Crystal  Space group  System  Functional  Result
SnGaCu  F-43m, #216  -  r²SCAN  theoretical E_g (with SOC) 0.00 eV
Li4MnU3Se8  R-3m  -  r²SCAN  Mn 3d PDOS at E_F (states/eV/Mn atom) 0.047; U 6d PDOS at E_F (states/eV/U atom) 0.15; U 5f PDOS at E_F (states/eV/U atom) 0.68; Se 4p PDOS at E_F (states/eV/Se atom) 0.052
Ba6RhF  C2/m  -  r2SCAN+rVV10  average atomic basin volume of barium from Bader analysis 49.8 Å^3; average atomic basin volume of rhodium from Bader analysis 45.7 Å^3; average atomic basin volume of fluorine from Bader analysis 17.8 Å^3
Y5In3S  P63/mcm  -  r²SCAN  Bader partial charge averaged over Y sites 1.55 e; Bader partial charge averaged over In sites -2.05 e; Bader partial charge averaged over S sites -1.62 e
Ir3MgLa2Ge4  P-4m2, #115  -  r²SCAN  plasma frequency ω_p 3.74 eV; Fermi velocity v_F (rms) 4.40 ×10⁵ m/s; ρ·λ 16.5 ×10⁻¹⁶ Ω m²; smallest principal plasma frequency 2.01 eV; maximum Drude plasma frequency 4.36 eV; ρ_0λ along the best axis 12.6 ×10⁻¹⁶ Ω m²
V2Co3Ga3  Immm  -  r²SCAN  logarithmic derivative of the magnetic moment with respect to volume 6.54; B 160 GPa
V2PaLi3S6  C2/m, #12  -  r²SCAN  hull distance 0.0 meV/atom; crystal binding energy relative to isolated atoms 4.79 eV/atom; theoretical density 4.30 g/cm³; formation energy with SOC -1.615 eV/atom
SrGe2F11  Ima2, #46  -  r2SCAN shifted to the HSE06 gap  long-wavelength refractive index 1.45; ε_∞ 2.11; RI at 589 nm 1.50; Δn(λ → ∞) 0.242; Δn at 589 nm 0.346; reciprocal dispersive power 8.5
Li4Al3Ge3O12Br  P-43n  -  r²SCAN  hull distance 2 meV/atom; crystal binding energy relative to isolated atoms 5.23 eV/atom; theoretical density 3.08 g/cm³
CsSb2O8P  C2/m, #12  recoil-free γ-ray resonance absorption by antimony-121  r²SCAN  mean isomer shift δ with respect to InSb 8.53 mm/s
niobium dioxide  P21/c, #14  -  r²SCAN  m_e* (DOS) 1.3 mₑ; effective density of states at the conduction band edge at room temperature 3.9e+19 cm⁻³; splitting between the lowest and second-lowest conduction bands 0.00 eV; effective mass of a hole (m*_h) 2.3 mₑ; valence band DOS mass 2.8 mₑ; effective density of states in the valence band at room temperature 1.2e+20 cm⁻³
SnIn3Cu  C2/m, #12  -  r²SCAN  tin 5s occupation number per atom 1.6; DOS-weighted average of E − E_F over occupied Sn 5s states -6.79 eV; tin 5p occupation number per atom 2.6; DOS-weighted average of E − E_F over occupied Sn 5p states -3.23 eV